DFT results

According to RPBE, the Pd3Si-terminated Fe2P-type Pd2Si(0001) / 7 atomic planes of Ta-terminated rock-salt TaN(111) / Pd3Si-terminated Fe2P-type Pd2Si(0001) junction (listed from the bottom up, matched at 1:4:1 surface cells, strained by up to 2.7%, each crystal's close-packed rows turned from the last one's by 9° then 9°, the two leads aligned) (remark: the same calculation in r2SCAN missed its lab check; an idealized interface; a layer is distorted or partly rebuilt; a lower structure may exist) has a work of adhesion (between the lower Pd2Si and the TaN) of 3.42 J/m² and a work of adhesion (between the TaN and the upper Pd2Si) of 3.42 J/m². At the GGA-PBEsol level, the CsCl-type RuAl(110) / 7 atomic planes of N-terminated rock-salt TaN(111) / CsCl-type RuAl(110) junction (listed from the bottom up, matched at 8:12:8 surface cells, strained by up to 3%, each crystal's close-packed rows turned from the last one's by 7° then 7°) (remark: the same calculation in r2SCAN missed its lab check; an idealized interface; a layer is distorted or partly rebuilt; this functional has a lower form; counted to the lower form of the bare face) shows a work of adhesion (between the lower RuAl and the TaN) of 1.29 J/m² and a work of adhesion (between the TaN and the upper RuAl) of 1.27 J/m².